compound  symmetry  case  theory  result
Mg$_{3}$Se$_{2}$S  Cmc2$_{1}$, #36  -  HSE06  atomic volume 25.1 Å3/atom
Pb$_{3}$CrO$_{6}$  Cmc2$_{1}$, #36  -  HSE06  calculated bandgap energy 2.39 eV
double perovskite NiMnIn$_{2}$O$_{6}$  -  -  an independent-particle absorption spectrum (r2SCAN+rVV10, shifted to HSE06's gap)  maximum theoretical power conversion efficiency (PCE) of a solar absorber layer 30 nm thick 1.53 %; calculated optical absorption edge minus bandgap 0.12 eV; birefringence at a wavelength of 589 nm 0.045; RI at 589 nm 2.54
Tc3Co4Ge  I4/mmm  (101) surface  r2SCAN  work function 4.54 eV